{"compound": "cubic Na2WO4", "method": "M08-SO", "calculated min. direct gap [eV]": 9.080}